1. densified vitreous SiO2, reaction Si-O + NH3 → Si-NH2 + H-O of one molecule with one Si-O bond, one bond chosen as representative, 1.62 Å long, coordination 4 O at the attacked Si and 2 Si at the leaving O, angle at that O 137°: rev-vdW-DF2 on r2SCAN+rVV10 geometries (remark: not checked against measurements; the glass is a bond-switching model; other bonds change too) energy of the molecule beside the bond before it reacts (relative to the free gas and the empty glass) 0.06 eV